We ran LAK on C₂CrMoVW (P4mm) (lattice fixed to that of NbMoVCrC₂) and found that its N(E) within ~0.2 eV of E_F is 0.534 states/eV per atom.

We ran r2SCAN meta-GGA on TiNbAu (P4/nmm) (at 16 GPa) and found that its volumetric strain is -8.058 %.

When intermetallic La₂Ir₂Pd (C2/m) is calculated with PBEsol+DMFT, the largest lasting magnetic moment of any d shell in the paramagnetic regime is 0.036 Bohr magnetons, the maximum short-time (τ = 0) d-shell moment is 0.775 Bohr magnetons and the ratio of the quasiparticle effective mass to the band mass is 1.010.

When the lutetium aluminum chloride LuAlCl₆ (C2) is calculated with HSE06+D3, the minimum optical phonon frequency ω_min at the Γ point (imaginary modes negative) is 56.99 1/cm.

We ran evGW0@r²SCAN on PdP2 (C2/c) (-2.4% uniaxial strain along [001]) and found that its computed E_g (direct) is 1.024 eV.

When the potassium copper bromide K₂CuBr (Cmcm) is calculated with DFT-LDA, the computed band gap is 0.00 eV.

We ran DFT (PBEsol) on the gallium sulfide GaS (Pnnm) and found that its mass per unit volume is 4.244 g/cm^3, its average nearest-neighbor distance is 2.327 Å, its b lattice parameter is 9.599 Å, its unit-cell parameter c is 3.641 Å and its average distance from the Ga site to its 4 nearest neighbors is 2.374 Å. In experiments on GaS (P63/mmc), the density is 3.86 g/cm³ (298 K).

When intermetallic VRh (P2/m) is calculated with r²SCAN+SOC, the N(E) within ~0.2 eV of E_F is 0.697 states/eV per atom.

We ran HSE06 hybrid DFT on CdGaSbTe (R3m) (+1.5% (0001) biaxial strain) and found that its computed E_g (direct) is 0.439 eV, its total energy per atom referenced to zero strain is 4.008 meV per atom and its average in-plane stress (tensile positive) is 1.310 GPa.

We ran r2SCAN meta-GGA on B5P3Sb2 (R3m) (+3% biaxial strain in the (0001) plane) and found that its total energy per atom referenced to zero strain is 25.69 meV per atom and its average in-plane stress (tensile positive) is 9.095 GPa.

When PtCuNi2 (P4/mmm) is calculated with DFT (PBEsol), the volume is 11.9 Å³ per atom.

We ran AM05 on BMo₂P (P6₃/mmc) and found that its volume is 12.6 Å³ per atom.

We ran SevenNet-0 (machine-learned potential) on the cadmium mercury zinc oxide CdHgZn₂O₄ (R3m) (remark: without LO-TO splitting) and found that its highest optical phonon frequency at Γ is 513 1/cm.

When MgP₄Si₂Zn (Cm) is calculated with r2SCAN meta-GGA, the frequency of the highest optical mode at Γ in the computed cell is 507.1 1/cm and the energy relative to the composition-weighted average of MgSiP₂ and ZnSiP₂ in their Cm forms is 11.96 meV per atom.

We ran DFT (PBEsol) on intermetallic CoPtCu (P4/nmm) (remark: without LO-TO splitting) and found that its highest optical phonon frequency at Γ is 263 1/cm.

We ran HSE06 hybrid DFT on Pt5Li (P4/mmm) and found that its volume is 14.6 Å³ per atom.

We ran SevenNet-0 (machine-learned potential) on the calcium silver copper arsenide Ca₂AgCuAs₂ (P-6m2) and found that its volume is 21.5 Å³ per atom.

We ran MS0 on As₂In₃Sb (I-4m2) and found that its volume is 30.6 Å³ per atom.

When AlO₄Sb (Cmcm) is calculated with HSE06 hybrid DFT (remark: doubtful: two programs disagree under PBEsol), the enthalpy of formation is -1.92 eV per atom.

When the strontium gold hafnium selenide Sr₂Au₂HfSe₅ (C2/m) is calculated with DFT (PBEsol), the enthalpy of formation is -1.11 eV per atom.

We ran HISS on intermetallic CoGa₂Al₆ (P-62m) and found that its computed band gap is 0.00 eV.

When VMn3In2C2 (P3m1) is calculated with PET-OMat-S (machine-learned potential) (remark: without LO-TO splitting), the highest optical phonon frequency at Γ is 656 1/cm.

When BaI₆KRbSn (R3) is calculated with SCAN0, the computed band gap is 4.43 eV.

When Al₂CuISe₃ (Cm) is calculated with TPSS (remark: doubtful: it includes the strain energy of another functional's geometry), the enthalpy of formation is -0.68 eV per atom.